{"formula": "surface reaction of adsorbed AlH(CH3)2Cl with adsorbed Cu, giving adsorbed Al(CH3)2Cl and CuH, on the mixed Al/Cu-terminated (101) face of θ-CuAl2", "xc": "rev-vdW-DF2", "remark": "the saddle has no imaginary mode on a rigid slab", "d(Al–H) at the transition state for the bond being cleaved [angstrom]": 2.46, "transition-state H–Cu distance for the bond being formed [angstrom]": 2.19, "net atomic Bader charges summed over the adsorbate in the transition state [e]": -1.57, "zero-point vibrational energy correction to the forward reaction barrier [eV]": -0.02}
{"formula": "AlH3* → AlH2* + H* on the Al-terminated NiAl(100) surface", "xc": "rev-vdW-DF2", "d(Al–H) at the transition state for the bond being cleaved [angstrom]": 2.92, "magnitude of the imaginary vibrational wavenumber at the saddle point, slab kept rigid [cm-1]": 488, "net atomic Bader charges summed over the adsorbate in the transition state [e]": -1.63, "zero-point vibrational energy correction to the forward reaction barrier [eV]": -0.06}
{"formula": "reaction AlH3(N(CH3)3)* → AlH2(N(CH3)3)* + H* on Al-terminated γ-TiAl(110) precovered with 8.8 CH3 per nm²", "case": "slab cell with a surface area of 1.37 nm²", "xc": "rev-vdW-DF2", "remark": "the surface itself rearranges; counts from the reactant's rearranged layer; the search may have missed a lower arrangement of the layer; may include a further rebuilding of the surface; the layer is metastable", "d(Al–H) at the transition state for the bond being cleaved [angstrom]": 2.71, "magnitude of the imaginary vibrational wavenumber at the saddle point, slab kept rigid [cm-1]": 245, "net atomic Bader charges summed over the adsorbate in the transition state [e]": -1.27, "zero-point vibrational energy correction to the forward reaction barrier [eV]": -0.05}